Relaxed structures from a DFT study of C substituting for Si at the coincidence interface of C54 TiSi2(001) with bcc Ta(110)

They can include metastable forms and reference structures, such as a clean host or a free molecule. Learned potentials proposed many of the starting structures, and made any amorphous part.

A periodic cell (CSi71Ta60Ti36), relaxed in r2SCAN with the first 33 atoms held:
168
Lattice="7.1153 4.1324 0 -7.2 12.3972 0 -0.6965 -0.1469 22.2986" pbc="T T T"
Ta 2.035 4.507 18.835
Ta 0.564 1.54 19.219
Ta -2.115 6.433 19.221
Ta 0.659 7.025 19.24
Ta 3.507 7.469 19.218
Ta -0.79 9.544 19.167
Ta -2.353 11.867 19.162
Ta -3.794 14.383 19.241
Ta -1.022 14.981 19.207
Ta -0.773 4.052 19.287
Ta 4.842 4.965 19.277
Ta -3.633 8.828 19.296
Ta 0.491 12.584 19.294
Ta 2.095 10.055 19.424
Ta -5.242 11.346 19.424
Si 4.44 3.232 21.324
Si -0.367 5.791 21.334
Si -2.848 10.268 21.32
Si -0.292 11.151 21.319
Si 2.057 1.671 21.457
Si -0.278 2.968 21.527
Ti 2.036 4.512 21.451
Si 4.355 6.055 21.519
Si -3.042 7.256 21.472
Si 2.013 7.353 21.452
Si -0.079 14.169 21.454
Ti -0.282 0.277 21.595
Ti -2.762 4.611 21.595
Ti -0.439 8.493 21.567
Ti -2.695 12.928 21.564
Ti -5.122 8.642 21.68
Si 1.973 9.988 21.915
Si -5.097 11.433 21.916
Si 3.982 3.988 1.306
Si 1.487 5.316 1.3
Ti -0.859 6.702 1.336
Ti -0.871 15.01 1.319
Ti 1.576 2.567 1.398
Si -0.771 3.959 1.381
Si 6.24 5.356 1.374
Ti 3.89 6.739 1.397
Si 1.534 8.108 1.377
Si -0.925 9.443 1.376
Si -0.797 12.272 1.361
Si -3.268 13.601 1.39
Si -3.204 8.122 1.49
Si 3.905 9.454 1.519
Ti -3.158 10.838 1.537
Ti 1.43 10.873 1.526
Si -5.63 12.262 1.524
Si 1.466 13.591 1.476
Ti -0.825 2.589 3.547
Ti 3.934 2.609 3.532
Si 1.602 3.997 3.505
Si 6.336 3.987 3.507
Si -0.881 5.32 3.532
Si 3.883 5.309 3.51
Ti 1.54 6.695 3.5
Si -0.816 8.116 3.522
Ti -0.845 10.863 3.543
Si -0.906 13.617 3.508
Si 1.531 1.225 3.595
Ti -3.201 6.711 3.612
Si 3.941 8.1 3.586
Si 1.501 9.42 3.576
Ti -5.593 10.852 3.608
Si -3.201 12.277 3.597
Si 1.572 12.257 3.603
Si -3.237 9.45 3.65
Ti 0.352 4.601 5.645
Si 0.328 7.396 5.622
Si 0.392 1.925 5.71
Si -2.072 3.268 5.701
Si 2.675 3.254 5.699
Ti 5.098 4.647 5.664
Si 2.748 6.005 5.657
Si -4.421 7.398 5.701
Ti 2.716 8.758 5.725
Si -4.373 10.188 5.735
Si 0.388 10.194 5.675
Si -2.074 11.527 5.722
Si -6.866 11.577 5.656
Ti -4.444 12.919 5.716
Ti 0.322 12.93 5.667
Si -2.03 14.299 5.655
Si -1.963 6.017 5.783
Ti -2.001 8.761 5.778
Si 0.343 6.014 7.622
Si 0.277 14.373 7.701
Si 4.96 3.284 7.826
Si 5.146 6.082 7.753
Si 2.602 7.272 7.834
Ti -4.23 8.76 7.817
Ti 0.422 8.838 7.794
Si 2.783 10.222 7.813
Si 0.365 11.561 7.815
Ti 0.387 0.511 7.856
Si 2.767 1.905 7.867
Si 0.26 3.26 7.909
Ti 2.708 4.626 7.923
Si -1.877 10.214 7.914
Si -4.415 11.537 7.871
Ti -2.036 12.962 7.875
Ti -2.098 4.634 8.002
Si -1.911 7.308 8.031
C 4.446 4.096 9.548
Si -5.643 9.54 9.601
Si 2.686 8.666 9.83
Ti 3.843 6.328 9.911
Ti 0.568 6.984 9.853
Ti -0.919 14.993 9.866
Ti 1.336 2.191 9.97
Ti 1.605 10.991 9.963
Ti -3.079 11.078 9.973
Si 6.028 5.155 10.079
Si -5.608 11.969 10.133
Si -0.61 12.358 10.08
Si -3.297 13.768 10.061
Si -0.845 3.914 10.22
Si -0.65 9.449 10.189
Si -1.971 6.263 10.31
Si 1.8 4.696 10.442
Si -3.507 8.581 10.391
Ta 4.162 3.668 11.713
Ta -5.878 9.843 12.095
Ta -2.98 4.822 12.162
Ta 1.269 8.607 12.162
Ta -4.448 12.913 12.229
Ta -1.669 13.46 12.233
Ta -1.502 2.405 12.25
Ta -0.146 5.524 12.262
Ta -1.496 7.924 12.257
Ta -0.205 11.001 12.27
Ta -7.24 12.363 12.277
Ta 2.675 6.153 12.38
Ta -4.372 7.309 12.435
Ta 1.321 3.092 12.452
Ta -3.032 10.307 12.475
Ta 4.865 5.043 14.506
Ta -3.733 14.444 14.511
Ta 0.59 1.434 14.621
Ta -0.819 3.967 14.591
Ta 2.034 4.535 14.591
Ta -2.247 6.422 14.601
Ta 0.595 7.033 14.573
Ta 3.485 7.592 14.593
Ta -0.863 9.48 14.622
Ta 1.963 10.012 14.643
Ta -5.188 11.364 14.586
Ta -2.329 11.98 14.62
Ta 0.532 12.503 14.596
Ta -0.909 14.97 14.555
Ta -3.745 8.905 14.665
Ta 1.299 2.935 16.849
Ta 4.175 3.526 16.843
Ta 2.788 6.08 16.838
Ta -1.518 2.431 16.905
Ta -2.935 4.932 16.903
Ta -0.12 5.498 16.879
Ta -1.532 7.949 16.9
Ta 1.319 8.562 16.918
Ta -3.041 10.422 16.913
Ta -0.145 11.015 16.914
Ta -7.322 12.338 16.882
Ta -4.48 12.858 16.909
Ta -1.63 13.471 16.863
Ta -4.419 7.395 16.97
Ta -5.867 9.881 16.955

A periodic cell (CSi71Ta60Ti36), relaxed in r2SCAN with the first 33 atoms held:
168
Lattice="7.1153 4.1324 0 -7.2 12.3972 0 -0.6965 -0.1469 22.2986" pbc="T T T"
Ta 2.035 4.507 18.835
Ta 0.564 1.54 19.219
Ta -2.115 6.433 19.221
Ta 0.659 7.025 19.24
Ta 3.507 7.469 19.218
Ta -0.79 9.544 19.167
Ta -2.353 11.867 19.162
Ta -3.794 14.383 19.241
Ta -1.022 14.981 19.207
Ta -0.773 4.052 19.287
Ta 4.842 4.965 19.277
Ta -3.633 8.828 19.296
Ta 0.491 12.584 19.294
Ta 2.095 10.055 19.424
Ta -5.242 11.346 19.424
Si 4.44 3.232 21.324
Si -0.367 5.791 21.334
Si -2.848 10.268 21.32
Si -0.292 11.151 21.319
Si 2.057 1.671 21.457
Si -0.278 2.968 21.527
Ti 2.036 4.512 21.451
Si 4.355 6.055 21.519
Si -3.042 7.256 21.472
Si 2.013 7.353 21.452
Si -0.079 14.169 21.454
Ti -0.282 0.277 21.595
Ti -2.762 4.611 21.595
Ti -0.439 8.493 21.567
Ti -2.695 12.928 21.564
Ti -5.122 8.642 21.68
Si 1.973 9.988 21.915
Si -5.097 11.433 21.916
Si 3.974 3.983 1.293
Si 1.482 5.311 1.289
Ti -0.864 6.698 1.334
Si -0.805 12.26 1.349
Ti -0.877 15.004 1.305
Ti 1.57 2.562 1.392
Si -0.78 3.955 1.379
Si 6.236 5.354 1.362
Ti 3.884 6.737 1.387
Si 1.53 8.105 1.369
Si -0.931 9.435 1.371
Si -3.275 13.593 1.379
Si -3.209 8.116 1.482
Si 3.902 9.447 1.513
Ti -3.163 10.83 1.53
Ti 1.423 10.867 1.517
Si -5.638 12.256 1.517
Si 1.462 13.587 1.466
Ti -0.842 2.579 3.534
Ti 3.921 2.602 3.506
Si 1.574 3.992 3.491
Si 6.331 3.976 3.485
Si -0.901 5.315 3.527
Si 3.859 5.303 3.474
Ti 1.516 6.694 3.48
Si -0.825 8.107 3.525
Ti -0.856 10.858 3.529
Si -0.905 13.608 3.476
Si 1.518 1.22 3.584
Ti -3.222 6.708 3.595
Si 3.925 8.092 3.578
Si -3.245 9.44 3.638
Si 1.486 9.413 3.565
Ti -5.599 10.845 3.595
Si -3.21 12.268 3.583
Si 1.56 12.251 3.583
Si 2.671 3.236 5.647
Ti 0.329 4.605 5.644
Ti 5.084 4.649 5.606
Si 2.722 6.013 5.61
Si 0.321 7.386 5.63
Si -6.87 11.575 5.633
Ti 0.31 12.927 5.635
Si -2.057 14.254 5.607
Si 0.38 1.919 5.703
Si -1.993 6.03 5.749
Si -4.441 7.409 5.679
Si 5.034 7.371 5.689
Ti 2.704 8.767 5.711
Si -4.375 10.18 5.726
Si 0.374 10.189 5.666
Si -2.087 11.503 5.711
Ti -4.454 12.902 5.693
Ti -2.015 8.754 5.765
Si 5.134 3.219 7.643
Si 0.214 6.006 7.661
Si 0.29 14.351 7.672
Ti 0.368 0.505 7.848
Si 2.761 1.905 7.823
Ti 2.56 4.647 7.773
Si 5.097 5.994 7.773
Si 2.564 7.239 7.766
Ti -4.264 8.759 7.82
Ti 0.405 8.856 7.808
Si 2.818 10.26 7.795
Si 0.315 11.575 7.772
Si 0.207 3.253 7.91
Ti -2.144 4.576 7.915
Si -1.911 10.189 7.924
Si -4.442 11.534 7.863
Ti -2.049 12.937 7.857
Si -1.981 7.288 7.971
Si 3.988 3.862 9.566
Si -5.692 9.554 9.6
Si 2.746 8.751 9.718
Ti -0.895 14.974 9.848
Ti 1.452 2.296 9.941
Ti 3.871 6.537 9.913
Ti 0.579 6.997 9.878
Ti 1.544 10.989 9.915
Si 6.105 5.202 10.039
Ti -3.124 11.095 9.97
Si -5.645 12.034 10.119
Si -0.669 12.342 10.079
Si -3.243 13.778 10.126
Si -0.772 4.002 10.224
Si -0.708 9.406 10.22
Si 1.885 4.775 10.446
Si -3.571 8.635 10.422
C 2.771 9.902 11.159
Ta 4.154 3.561 12.069
Ta -2.776 4.805 12.15
Ta -5.854 9.874 12.094
Ta -1.415 2.387 12.24
Ta 1.296 8.617 12.187
Ta -0.049 5.545 12.284
Ta -1.487 7.875 12.293
Ta -0.246 11.005 12.301
Ta -7.264 12.346 12.271
Ta -4.447 12.896 12.255
Ta -1.648 13.439 12.285
Ta 2.765 6.185 12.422
Ta 1.347 3.099 12.459
Ta -4.349 7.341 12.486
Ta -3.015 10.296 12.482
Ta 0.604 1.433 14.629
Ta -0.794 3.985 14.587
Ta 2.076 4.537 14.608
Ta 4.898 5.053 14.553
Ta -2.231 6.424 14.599
Ta 0.613 7.053 14.581
Ta 3.518 7.607 14.629
Ta -0.85 9.47 14.639
Ta -5.181 11.364 14.598
Ta -2.315 11.957 14.641
Ta 0.548 12.507 14.612
Ta -3.729 14.418 14.56
Ta -0.909 14.969 14.59
Ta -3.718 8.921 14.705
Ta 1.978 10.008 14.694
Ta 2.795 6.088 16.849
Ta -1.505 2.44 16.914
Ta 1.301 2.937 16.857
Ta 4.181 3.527 16.861
Ta -2.921 4.938 16.913
Ta -0.101 5.506 16.883
Ta -1.528 7.951 16.911
Ta 1.329 8.56 16.938
Ta -3.032 10.423 16.937
Ta -0.136 11.011 16.927
Ta -7.313 12.339 16.891
Ta -4.475 12.857 16.92
Ta -1.621 13.467 16.881
Ta -4.416 7.396 16.987
Ta -5.865 9.881 16.959

A periodic cell (CSi71Ta60Ti36), relaxed in r2SCAN with the first 33 atoms held:
168
Lattice="7.1153 4.1324 0 -7.2 12.3972 0 -0.6965 -0.1469 22.2986" pbc="T T T"
Ta 2.035 4.507 18.835
Ta 0.564 1.54 19.219
Ta -2.115 6.433 19.221
Ta 0.659 7.025 19.24
Ta 3.507 7.469 19.218
Ta -0.79 9.544 19.167
Ta -2.353 11.867 19.162
Ta -3.794 14.383 19.241
Ta -1.022 14.981 19.207
Ta -0.773 4.052 19.287
Ta 4.842 4.965 19.277
Ta -3.633 8.828 19.296
Ta 0.491 12.584 19.294
Ta 2.095 10.055 19.424
Ta -5.242 11.346 19.424
Si 4.44 3.232 21.324
Si -0.367 5.791 21.334
Si -2.848 10.268 21.32
Si -0.292 11.151 21.319
Si 2.057 1.671 21.457
Si -0.278 2.968 21.527
Ti 2.036 4.512 21.451
Si 4.355 6.055 21.519
Si -3.042 7.256 21.472
Si 2.013 7.353 21.452
Si -0.079 14.169 21.454
Ti -0.282 0.277 21.595
Ti -2.762 4.611 21.595
Ti -0.439 8.493 21.567
Ti -2.695 12.928 21.564
Ti -5.122 8.642 21.68
Si 1.973 9.988 21.915
Si -5.097 11.433 21.916
Si 3.968 4.001 1.308
Si 1.476 5.322 1.303
Ti -0.871 6.7 1.333
Ti -0.881 15.014 1.313
Ti 1.565 2.58 1.404
Si -0.78 3.963 1.388
Si 6.229 5.363 1.368
Ti 3.88 6.744 1.394
Si 1.524 8.107 1.378
Si -0.938 9.436 1.367
Si -0.813 12.272 1.355
Si -3.277 13.614 1.378
Si -3.215 8.12 1.479
Si 3.895 9.449 1.516
Ti -3.169 10.841 1.527
Ti 1.416 10.874 1.516
Si -5.643 12.271 1.515
Si 1.456 13.594 1.465
Ti -0.865 2.59 3.548
Ti 3.896 2.618 3.519
Si 1.546 4.013 3.533
Si 6.306 3.992 3.497
Si -0.903 5.317 3.545
Si 3.825 5.322 3.501
Ti 1.499 6.71 3.51
Si -0.841 8.108 3.521
Ti -0.885 10.865 3.524
Si -0.926 13.616 3.484
Si 1.49 1.236 3.588
Ti -3.243 6.716 3.592
Si 3.911 8.103 3.588
Si 1.459 9.425 3.566
Si -3.286 9.457 3.622
Ti -5.632 10.861 3.587
Si -3.253 12.287 3.566
Si 1.531 12.261 3.59
Ti 5.071 4.674 5.629
Si -6.89 11.582 5.644
Si -2.077 14.278 5.614
Si 0.36 1.939 5.713
Si -2.098 3.268 5.707
Si 2.662 3.274 5.677
Ti 0.322 4.671 5.733
Si -2.006 6.027 5.731
Si 2.712 6.08 5.67
Si -4.479 7.39 5.682
Si 0.276 7.396 5.677
Ti -2.062 8.758 5.716
Ti 2.667 8.786 5.711
Si -4.423 10.196 5.708
Si 0.325 10.181 5.665
Si -2.115 11.546 5.678
Ti -4.479 12.929 5.692
Ti 0.279 12.921 5.657
Si 5.135 3.228 7.659
Si 0.293 14.349 7.688
Si 2.741 1.922 7.831
Ti 2.55 4.698 7.814
Si 5.064 6.026 7.799
Si 0.212 6.152 7.84
Ti -4.29 8.772 7.789
Ti 0.281 8.879 7.832
Si 2.724 10.22 7.829
Si -2.023 10.288 7.758
Si 0.274 11.544 7.817
Ti 0.346 0.514 7.859
Si 0.216 3.241 7.908
Ti -2.127 4.611 7.941
Si -2.12 7.269 7.881
Si 2.585 7.396 7.862
Si -4.473 11.551 7.857
Ti -2.085 12.96 7.851
Si 3.986 3.853 9.587
Si -5.681 9.507 9.613
Ti 1.448 2.319 9.949
Si 3.113 8.926 9.868
Ti -0.908 14.934 9.867
Si -1.407 6.137 10.033
Ti 3.876 6.548 9.984
Ti 0.971 7.273 9.982
Ti 1.438 10.808 9.953
Ti -3.152 11.036 9.955
Si 6.103 5.167 10.088
Si -5.662 12.015 10.118
Si -0.673 12.329 10.069
Si -3.265 13.742 10.129
Si -0.849 3.766 10.2
Si 1.916 4.79 10.447
Si -3.572 8.506 10.362
C 0.142 9.15 10.711
Ta -1.283 8.03 11.946
Ta 4.194 3.498 12.086
Ta -5.877 9.779 12.107
Ta -2.699 4.904 12.192
Ta 0.014 5.523 12.245
Ta -0.185 10.81 12.169
Ta -1.406 2.384 12.311
Ta 1.662 8.575 12.272
Ta -7.248 12.29 12.29
Ta -4.439 12.832 12.255
Ta -1.649 13.359 12.29
Ta -4.366 7.272 12.433
Ta 1.387 3.058 12.477
Ta 2.843 6.054 12.482
Ta -3.048 10.232 12.486
Ta -2.139 6.457 14.541
Ta 0.639 1.388 14.639
Ta -0.735 3.978 14.608
Ta 2.107 4.496 14.628
Ta 4.937 5.014 14.581
Ta 0.683 7.028 14.576
Ta 3.584 7.593 14.639
Ta -0.798 9.436 14.57
Ta -5.16 11.303 14.596
Ta -2.294 11.898 14.631
Ta 0.551 12.447 14.58
Ta -3.708 14.362 14.566
Ta -0.89 14.908 14.593
Ta -3.71 8.861 14.667
Ta 2.057 10.009 14.664
Ta -1.492 2.43 16.924
Ta 1.32 2.911 16.861
Ta 4.202 3.495 16.872
Ta -2.884 4.948 16.907
Ta -0.076 5.502 16.882
Ta 2.833 6.077 16.865
Ta -1.49 7.942 16.874
Ta 1.362 8.558 16.92
Ta -3.016 10.389 16.917
Ta -0.118 10.99 16.907
Ta -7.297 12.313 16.893
Ta -4.465 12.825 16.927
Ta -1.606 13.428 16.875
Ta -4.388 7.386 16.972
Ta -5.856 9.848 16.957

A periodic cell (CSi71Ta60Ti36), relaxed in r2SCAN with the first 33 atoms held:
168
Lattice="7.1153 4.1324 0 -7.2 12.3972 0 -0.6965 -0.1469 22.2986" pbc="T T T"
Ta 2.035 4.507 18.835
Ta 0.564 1.54 19.219
Ta -2.115 6.433 19.221
Ta 0.659 7.025 19.24
Ta 3.507 7.469 19.218
Ta -0.79 9.544 19.167
Ta -2.353 11.867 19.162
Ta -3.794 14.383 19.241
Ta -1.022 14.981 19.207
Ta -0.773 4.052 19.287
Ta 4.842 4.965 19.277
Ta -3.633 8.828 19.296
Ta 0.491 12.584 19.294
Ta 2.095 10.055 19.424
Ta -5.242 11.346 19.424
Si 4.44 3.232 21.324
Si -0.367 5.791 21.334
Si -2.848 10.268 21.32
Si -0.292 11.151 21.319
Si 2.057 1.671 21.457
Si -0.278 2.968 21.527
Ti 2.036 4.512 21.451
Si 4.355 6.055 21.519
Si -3.042 7.256 21.472
Si 2.013 7.353 21.452
Si -0.079 14.169 21.454
Ti -0.282 0.277 21.595
Ti -2.762 4.611 21.595
Ti -0.439 8.493 21.567
Ti -2.695 12.928 21.564
Ti -5.122 8.642 21.68
Si 1.973 9.988 21.915
Si -5.097 11.433 21.916
Si 3.975 3.994 1.298
Si 1.483 5.319 1.289
Ti -0.861 6.708 1.336
Ti -0.876 15.016 1.318
Ti 1.571 2.568 1.398
Si -0.778 3.962 1.384
Si 6.235 5.358 1.375
Ti 3.885 6.75 1.388
Si 1.533 8.12 1.372
Si -0.934 9.451 1.368
Si -0.804 12.276 1.359
Si -3.273 13.603 1.383
Si -3.207 8.128 1.495
Si 3.901 9.463 1.521
Ti -3.164 10.843 1.542
Ti 1.426 10.883 1.522
Si -5.633 12.262 1.527
Si 1.464 13.601 1.478
Ti 3.921 2.616 3.511
Si 1.574 3.999 3.497
Si 6.343 3.982 3.512
Si -0.904 5.332 3.531
Si 3.854 5.319 3.479
Ti 1.511 6.706 3.478
Si -0.845 8.13 3.518
Ti -0.867 10.872 3.535
Si -0.906 13.617 3.493
Si 1.52 1.225 3.601
Ti -0.842 2.59 3.554
Ti -3.231 6.722 3.622
Si 3.924 8.104 3.583
Si 1.479 9.432 3.563
Ti -5.605 10.857 3.619
Si -3.22 12.286 3.597
Si 1.546 12.267 3.608
Si -3.261 9.455 3.661
Ti 0.33 4.62 5.641
Ti 5.078 4.681 5.613
Si 2.725 6.055 5.614
Si 0.311 7.429 5.593
Si -2.062 14.268 5.612
Si 0.371 1.909 5.722
Si -2.094 3.275 5.713
Si 2.672 3.254 5.651
Si -4.443 7.448 5.729
Ti 2.698 8.796 5.707
Si 0.366 10.215 5.654
Si -6.877 11.546 5.702
Si -2.091 11.528 5.722
Ti -4.459 12.9 5.734
Ti 0.309 12.952 5.68
Si -1.989 6.042 5.785
Ti -2.021 8.786 5.789
Si -4.372 10.192 5.773
Si 5.134 3.238 7.619
Si 0.251 6.087 7.604
Si 2.739 1.929 7.835
Ti 2.519 4.685 7.771
Si 5.036 6.028 7.787
Si 2.561 7.317 7.813
Ti 0.367 8.854 7.757
Si 2.733 10.243 7.796
Si 0.314 11.559 7.806
Si 0.372 14.315 7.798
Ti 0.363 0.505 7.889
Si 0.184 3.255 7.909
Ti -4.376 8.797 7.924
Si -1.922 10.239 7.924
Si -4.383 11.525 7.949
Ti -2.034 12.971 7.86
Ti -2.156 4.641 7.995
Si -2.011 7.345 8.024
Si 3.978 3.922 9.527
Ti 0.655 7.015 9.834
Si 2.742 8.757 9.819
Ti -0.924 15.084 9.814
Ti 1.568 10.942 9.928
Si -0.28 12.637 9.941
Ti 1.38 2.238 9.959
Ti 3.805 6.524 9.951
Si 6.012 5.254 10.081
Ti -2.864 11.191 10.12
Si -5.507 11.866 10.109
Si -3.295 13.875 10.066
Si -0.888 3.879 10.193
Si -0.619 9.39 10.15
Si -1.908 6.211 10.254
Si 1.863 4.744 10.437
Si -3.594 8.607 10.357
Ta -5.913 9.777 11.922
Ta 4.199 3.694 12.042
Ta 1.311 8.584 12.146
Ta -2.928 4.8 12.177
Ta -0.105 5.488 12.238
Ta -1.459 7.853 12.192
Ta -0.302 11.035 12.185
Ta -7.179 12.391 12.219
Ta -4.314 12.877 12.226
Ta -1.524 13.673 12.166
Ta -1.447 2.425 12.292
C -2.401 11.779 12.259
Ta 2.716 6.128 12.437
Ta -4.4 7.216 12.391
Ta 1.383 3.093 12.462
Ta -3.221 9.94 12.559
Ta -2.301 11.938 14.515
Ta 0.53 12.492 14.536
Ta -3.69 14.425 14.541
Ta 0.642 1.414 14.607
Ta -0.785 3.965 14.606
Ta 2.08 4.514 14.613
Ta 4.92 5.062 14.565
Ta -2.227 6.388 14.585
Ta 0.61 7.027 14.564
Ta 3.507 7.596 14.62
Ta -0.865 9.442 14.593
Ta 1.954 9.988 14.628
Ta -5.166 11.319 14.576
Ta -0.856 15.001 14.567
Ta -3.764 8.781 14.827
Ta -1.5 2.428 16.922
Ta 1.317 2.918 16.853
Ta 4.199 3.514 16.859
Ta -2.916 4.923 16.912
Ta -0.103 5.494 16.879
Ta 2.803 6.079 16.851
Ta -1.524 7.938 16.894
Ta 1.325 8.561 16.911
Ta -5.861 9.87 16.949
Ta -0.163 11.006 16.9
Ta -7.288 12.331 16.881
Ta -4.449 12.845 16.907
Ta -1.603 13.456 16.857
Ta -4.434 7.357 17.006
Ta -3.031 10.414 16.951

A periodic cell (Si72Ta60Ti36), relaxed in r2SCAN with the first 33 atoms held:
168
Lattice="7.1153 4.1324 0 -7.2 12.3972 0 -0.6965 -0.1469 22.2986" pbc="T T T"
Ta 2.035 4.507 18.835
Ta 0.564 1.54 19.219
Ta -2.115 6.433 19.221
Ta 0.659 7.025 19.24
Ta 3.507 7.469 19.218
Ta -0.79 9.544 19.167
Ta -2.353 11.867 19.162
Ta -3.794 14.383 19.241
Ta -1.022 14.981 19.207
Ta -0.773 4.052 19.287
Ta 4.842 4.965 19.277
Ta -3.633 8.828 19.296
Ta 0.491 12.584 19.294
Ta 2.095 10.055 19.424
Ta -5.242 11.346 19.424
Si 4.44 3.232 21.324
Si -0.367 5.791 21.334
Si -2.848 10.268 21.32
Si -0.292 11.151 21.319
Si 2.057 1.671 21.457
Si -0.278 2.968 21.527
Ti 2.036 4.512 21.451
Si 4.355 6.055 21.519
Si -3.042 7.256 21.472
Si 2.013 7.353 21.452
Si -0.079 14.169 21.454
Ti -0.282 0.277 21.595
Ti -2.762 4.611 21.595
Ti -0.439 8.493 21.567
Ti -2.695 12.928 21.564
Ti -5.122 8.642 21.68
Si 1.973 9.988 21.915
Si -5.097 11.433 21.916
Si 3.978 3.995 1.298
Si 1.485 5.321 1.291
Ti -0.861 6.707 1.332
Ti -0.874 15.015 1.31
Ti 1.573 2.571 1.394
Si -0.776 3.962 1.383
Si 6.237 5.363 1.369
Ti 3.887 6.747 1.391
Si 1.533 8.115 1.372
Si -0.929 9.449 1.367
Si -0.803 12.274 1.354
Si -3.272 13.604 1.38
Si -3.207 8.124 1.488
Si 3.902 9.457 1.519
Ti -3.16 10.841 1.532
Ti 1.426 10.878 1.518
Si -5.635 12.267 1.519
Si 1.464 13.597 1.469
Ti -0.842 2.592 3.548
Ti 3.92 2.614 3.513
Si 1.579 4.002 3.495
Si 6.328 3.99 3.497
Si -0.896 5.327 3.529
Si 3.857 5.318 3.487
Ti 1.52 6.706 3.483
Si -0.832 8.127 3.514
Ti -0.858 10.871 3.53
Si -0.905 13.619 3.483
Si 1.515 1.231 3.588
Ti -3.213 6.717 3.609
Si 3.936 8.105 3.589
Si 1.489 9.429 3.565
Si -3.249 9.455 3.642
Ti -5.604 10.857 3.598
Si -3.214 12.282 3.584
Si 1.562 12.262 3.591
Ti 0.34 4.623 5.638
Ti 5.083 4.675 5.626
Si 2.732 6.052 5.626
Si 0.316 7.426 5.603
Si -6.87 11.588 5.646
Ti 0.31 12.942 5.645
Si -2.057 14.274 5.614
Si 0.377 1.929 5.716
Si -2.085 3.266 5.72
Si 2.675 3.261 5.66
Si -4.439 7.418 5.69
Ti 2.705 8.788 5.715
Si -4.381 10.203 5.725
Si 0.372 10.211 5.659
Si -2.089 11.528 5.71
Ti -4.454 12.924 5.699
Si -1.975 6.029 5.786
Ti -2.018 8.774 5.767
Si 0.269 6.076 7.608
Si 5.135 3.235 7.654
Si 0.292 14.359 7.684
Si 2.752 1.921 7.834
Ti 2.542 4.684 7.794
Si 5.059 6.019 7.808
Si 2.573 7.321 7.828
Ti -4.251 8.781 7.81
Ti 0.384 8.861 7.774
Si 2.758 10.255 7.804
Si 0.338 11.576 7.798
Ti 0.354 0.519 7.868
Si 0.199 3.258 7.9
Si -1.9 10.234 7.902
Si -4.445 11.554 7.869
Ti -2.055 12.954 7.86
Ti -2.142 4.63 8.003
Si -1.96 7.323 8.039
Si 3.966 3.852 9.574
Si -5.654 9.575 9.604
Ti 0.621 7.023 9.84
Si 2.71 8.784 9.815
Ti 1.43 2.299 9.947
Ti 1.571 11.043 9.945
Ti -0.9 14.982 9.859
Ti 3.815 6.526 9.967
Ti -3.115 11.082 9.964
Si 6.055 5.202 10.085
Si -5.641 12.028 10.138
Si -0.64 12.363 10.077
Si -3.254 13.773 10.133
Si -0.888 3.874 10.217
Si -0.635 9.45 10.189
Si -1.908 6.233 10.299
Si -3.51 8.582 10.377
Si 1.861 4.762 10.455
Ta 4.157 3.556 12.079
Ta -5.855 9.829 12.105
Ta -2.939 4.817 12.184
Ta -1.463 7.906 12.245
Ta 1.323 8.584 12.151
Ta -1.486 2.408 12.29
Ta -0.118 5.502 12.254
Ta -0.179 10.985 12.269
Ta -7.262 12.344 12.284
Ta -4.443 12.884 12.266
Ta -1.64 13.428 12.282
Ta -4.351 7.286 12.407
Ta 1.328 3.079 12.47
Ta 2.716 6.109 12.459
Ta -3.005 10.289 12.458
Ta 0.602 1.413 14.636
Ta -0.801 3.964 14.608
Ta 2.06 4.508 14.618
Ta 4.886 5.041 14.567
Ta -2.226 6.418 14.593
Ta 0.611 7.032 14.574
Ta 3.504 7.599 14.618
Ta -0.842 9.466 14.615
Ta 1.982 10.007 14.633
Ta -5.174 11.341 14.596
Ta -2.31 11.946 14.635
Ta 0.556 12.486 14.595
Ta -3.728 14.404 14.563
Ta -0.904 14.953 14.59
Ta -3.725 8.89 14.655
Ta -1.51 2.431 16.922
Ta 1.301 2.924 16.861
Ta 4.184 3.514 16.868
Ta -2.925 4.936 16.908
Ta -0.108 5.499 16.883
Ta 2.796 6.084 16.851
Ta -1.519 7.946 16.895
Ta 1.33 8.562 16.92
Ta -3.031 10.406 16.915
Ta -0.133 11.005 16.913
Ta -7.31 12.328 16.894
Ta -4.473 12.842 16.922
Ta -1.619 13.454 16.878
Ta -4.41 7.392 16.966
Ta -5.86 9.869 16.955
